HSE06 ΔSCF on r²SCAN geometries predicts that a substitutional N impurity at the O site (N_O) in monoclinic InGaZnO₄ (P2/m) (Ga and Zn ordered in rows, charge -1, on the O site with 2 Ga at 1.90 Å and 2 Zn at 1.99 to 2.34 Å, atom: O with 2 Ga at 1.83 to 2.35 Å and 2 Zn at 1.93 to 2.01 Å, 2.8 Å from the defect) (remark: such values missed their lab check) has an O 1s binding energy shift with respect to the corresponding site in the pristine bulk of -0.95 eV and an O 1s core-level binding energy shift relative to the average over O sites in the perfect crystal of -0.88 eV.
r²SCAN ΔSCF gives a substitutional Hf impurity at the Si site (Hf_Si) in alpha-quartz SiO₂ (charge 0, atom: O with 1 Si at 1.61 Å and 1 Hf at 1.92 Å, 1.9 Å from the defect) (remark: such values missed their lab check; r2SCAN's shift here is over 25% off that measured for like bonds) an O 1s core-level binding energy shift from the defect-free crystal of -0.95 eV, an initial-state term of ΔEB(O 1s) (defective minus perfect crystal) of -0.38 eV and a final-state relaxation contribution to the O 1s BE shift from the perfect-lattice value of -0.57 eV.